With RPBE//rev-vdW-DF2, we obtain for the reaction Rh(C2H4)2(Cp)* → Rh(C2H4)2* + (Cp)* on Rh(111) precovered with 5.1 H per nm² (1.57 nm² cell) (remark: the path may rise further; only an estimate, as no saddle converged; the reactant is unbound in this method, so this means little) an activation energy (E<sub>a</sub>) relative to the adsorbed reactant state of 0.97 eV.
With optB88-vdW//rev-vdW-DF2, we obtain for dissociation of adsorbed Si<sub>2</sub>H<sub>6</sub> into 2 adsorbed SiH<sub>3</sub> on Ru(0001) at a Cl precoverage of 5.9 nm⁻² (surface cell area 1.02 nm²) (remark: the same calculation in rev-vdW-DF2 missed its lab check on clean surfaces' barriers; an adsorbate has partly split; it may split as it lands; the barrier may be too low, as DFT didn't follow the whole path) an activation energy (E<sub>a</sub>) relative to the adsorbed reactant state of 0.43 eV.
With r²SCAN+rVV10//rev-vdW-DF2, we obtain for the reaction CH3C(CH2)C(CH3)CH3* → dmbd* + H* on Al/Ru-terminated RuAl(110) (dmbd: 2,3-dimethylbutadiene) (remark: the same calculation in rev-vdW-DF2 missed its lab check; the slab's lower magnetic state isn't used) an activation energy (E<sub>a</sub>) relative to the adsorbed reactant state of 0.14 eV.
With RPBE//rev-vdW-DF2, we obtain for the reaction Cu(Me-amd)* → Cu(CH3NC(CH3)NCH2)* + H* on Al-terminated θ-CuAl2(001) precovered with 6.2 C2H5 per nm² (1.46 nm² cell, Me-amd: N,N'-dimethylacetamidinate) (remark: the surface itself rearranges; the layer rearranges into a higher form than its reference, and a lower one may exist; the layer has a lower arrangement that the search missed; the reactant is unbound in this method, so this means little) an activation energy (E<sub>a</sub>) relative to the adsorbed reactant state of 1.70 eV.
Calculations on the reaction SiCl* → Cl* + Si* on Si-terminated tetragonal WSi2(112) precovered with 12.1 O per nm² (surface cell area 1.24 nm²) with rev-vdW-DF2 (remark: this method missed its lab check on clean surfaces' barriers; the surface itself rearranges; the layer rearranges into a higher form than its reference, and a lower one may exist; an adsorbed state may be short-lived; the barrier may be far too high, as the path may not begin at the reactant's lowest pose; the saddle has no imaginary mode on a rigid slab; may include a further rebuilding of the surface) yield an activation energy (E<sub>a</sub>) relative to the adsorbed reactant state of 0.51 eV.
With RPBE//rev-vdW-DF2, we obtain for Ti(CH<sub>3</sub>)<sub>2</sub>* → Ti(CH<sub>3</sub>)* + CH<sub>3</sub>* on the Si-terminated C49-TiSi<sub>2</sub>(021) surface (a < c < b) (remark: a bond is so stretched that an adsorbate may be little more than its pieces; the top lies below the separated reactants or products) an activation energy (E<sub>a</sub>) relative to the adsorbed reactant state of -0.02 eV.
Calculations on the reaction SiHCl3* → SiCl3* + H* on Si-terminated PtSi(011) (axes b < a < c) precovered with 17.7 Pt per nm² (1.58 nm² cell) with rev-vdW-DF2 (remark: this method missed its lab check on clean surfaces' barriers; an adsorbed state may be short-lived; it may split as it lands; the saddle is mainly another motion than the bond's breaking) yield an activation energy (E<sub>a</sub>) relative to the adsorbed reactant state of 0.02 eV.
With rev-vdW-DF2, we obtain for the reaction SiH3Cl* → SiH3* + Cl* on Si-terminated IrSi(011) (axes b < a < c) precovered with 8.9 Cl per nm² (surface cell area 1.57 nm²) (remark: this method missed its lab check on clean surfaces' barriers; the layer rearranges into a higher form than its reference, and a lower one may exist) an activation energy (E<sub>a</sub>) relative to the adsorbed reactant state of 1.74 eV, a reverse barrier referenced to the products adsorbed separately of 2.30 eV and a transition-state energy relative to the gas-phase reactant of 1.48 eV.